Calculated properties

| crystal | functional | remark | change in threshold voltage [V] | added thickness [Å] | (E − E_crystalline oxide) per cation [eV] |
|---|---|---|---|---|---|
| amorphous SiO2/largely crystalline HfO2 with an oxide layer whose cations are 50% Al and 50% Bi | r2SCAN | a learned potential made the glass | -0.333 | 2.543 | -0.092 |